First-principles data

Crystal; Symmetry; System; Functional; Substitutional energy [eV]
La3Au2Ag3; P31m, No. 157; Cu substituting for Au, 1 of 6 replaced; PET-OMAD-S (machine-learned potential); 1.3